Simulation summary

monoclinic W$_{2}$SnSe$_{3}$S$_{2}$Te (space group Cm) was studied in r2SCAN+rVV10, where its average distance from S to its 2 nearest neighbors equals 2.457 Å and its average distance from Se to its 2 nearest neighbors equals 2.563 Å.
tetragonal Pd$_{4}$PtAg$_{4}$ (space group I4/mmm) ([001] axis strained uniaxially by +1%) was studied in EAM (force field), where its strain-induced change in total energy equals 0.329 meV per atom and its uniaxial stress σ (positive in tension) equals 0.694 GPa.
Within PBEsol on HSE06 bands + spin-orbit coupling, GaAlPAs (space group R3m) (-3% uniaxial strain along [0001]) is found to have an electron mobility (directional average, 300 K) of 1474 cm²/(V s), an electron mobility along the stress direction at room temperature of 712.1 cm²/(V s), a μ$_{n}$ (⊥ stress, avg., 300 K) of 1856 cm²/(V s), a Tr(μ$_{h}$)/3 at room temperature of 392.7 cm²/(V s), a μ$_{h}$ along the stress axis at room temperature of 820.2 cm²/(V s) and a mean transverse hole mobility μ$_{h}$ (⊥ loading axis, T = 300 K) of 179.0 cm²/(V s).
rhombohedral thallium iodate (space group R3m) was studied in PET-OMAD-S (machine-learned potential) (remark: without LO-TO splitting), where its maximum zone-center phonon frequency (no LO-TO splitting) equals 639 1/cm.